When a surface O atom (bonded to Ir, and to W of the adsorbate; 0.8 Å above the adsorbate-free surface's top heavy atom) beside intact adsorbed WCl5 on Ir(111), with a quarter layer of O in fcc hollows (2×2) (coverage 0.98 per nm²) is calculated with RPBE ΔSCF on r²SCAN+rVV10 geometries (remark: its lab check passed, but had no case like this; a bond of the surface opens), the core-level O 1s binding energy (from the Fermi level, calibrated to one measured line) is 530.70 eV.

We ran HSE06 ΔSCF on r²SCAN+rVV10 geometries on a surface O atom (bonded to H and Si, and to Zr of the adsorbate; level with the adsorbate-free surface's top heavy atom) beside the adsorbed product of the step O-Zr(NMe2)3* + H2O → O-Zr(NMe2)2(OH)* + HNMe2 (earlier: Zr(NMe2)4 binds at O-H and loses NMe2 as HNMe2) on α-cristobalite SiO2(101) with 4.9 single silanols per nm² (coverage 0.61 per nm²) (remark: its lab check passed, but had no case like this; the product may have lower forms) and found that its core-level O 1s binding energy (from the vacuum level of the adsorbate-free surface, calibrated to one measured line) is 539.29 eV and its core-level O 1s binding-energy shift (relative to the substrate's own line) is 1.34 eV.